Simulation summary

Calculations on W$_2$Nb$_3$C$_5$ (P$\bar{6}$m2) with OFR2 (remark: doubtful: it includes the strain energy of another functional's geometry) yield an E$_{form}$ of -0.27 eV per atom.
With MACE-MPA-0 (machine-learned potential), we obtain for TaNb4 (R-3m) (remark: doubtful: it relaxed to a cell whose proportions differ from the given one's by over 8%) a lowest zone-center optical phonon frequency (negative if imaginary) of 114.7 cm^-1.
With DFT-r2SCAN, we obtain for Rb3La3S3Te2Se (Cm) an E$_{form}$ of -2.02 eV per atom.
With DFT-r2SCAN, we obtain for Hf$_3$LiAl$_2$ (P4/mmm) an E$_{form}$ of -0.12 eV per atom.